DFT results

Compound & Space group & Case & Method & Result \\
\hline
Mg2Ti5C3 & R-3m & - & r2SCAN & calculated bandgap 0.00 eV \\
hexagonal Ti6Si2B & P-62m, No. 189 & - & PBEsol & density 4.58 g cm⁻³; signed distance to the hull of all other phases (positive above) -13 meV/atom; DOS at the Fermi level 0.58 per eV per atom \\
orthorhombic HfPdSi(112) slab & Pnma, No. 62 & - & r2SCAN & specific surface energy 2.10 J/m2 \\
orthorhombic LaFeAl4 & Pmma, No. 51 & - & r2SCAN & spin polarization of the current (negative for minority spin) 0.00 %; lowest plasma frequency ω_p along any direction 1.37 eV; maximum plasma frequency over all directions 2.15 eV; resistivity scaling figure of merit ρ_0 × λ 43.8 10⁻¹⁶ Ω m²; ρλ along the best axis 29.1 10⁻¹⁶ Ω m²; ρ × λ (worst-case axis) 83.9 10⁻¹⁶ Ω m² \\
hexagonal delafossite CuScO2 & - & - & r2SCAN & G 49 GPa; elastic modulus 133 GPa \\
chalcopyrite CuBS2 & - & neutral point defect V_Cu, under copper-rich conditions & r2SCAN & energy of formation 0.42 eV \\
monoclinic Ag2ZnSiTe2Se2 & C2, No. 5 & neutral point defect V_Zn, under zinc-rich conditions & r2SCAN+rVV10 & energy of formation 1.72 eV \\
NaAgBi & P-6m2 & - & r2SCAN+rVV10 & atomic volume 24.6 A^3/atom \\